Calculated properties

formula  space group  system  lab value  theory  result
wurtzite CuI  -  (10-10) slab, 3.6 Å slab  bulk CuI (γ, zincblende, F-43m): band gap 3.12 eV (0 K, direct)  PW91  calculated Eg 2.21 eV
Fe2Mn  Cmmm  (010) slab, 6.0 Å slab  -  MEAM (force field)  specific surface energy 2.06 J m-2
Sn2SiGe3  P3m1  Al substituting for Sn (next to 3 Ge and 1 Sn), 1 in 12  -  PBE  substitutional energy -0.49 eV
Ge3Si3N8  Pm  -  -  HSE06  calculated widest band gap in the vicinity of the Fermi level 4.643 eV; calculated energy of the lowest unoccupied state relative to the highest occupied state 4.643 eV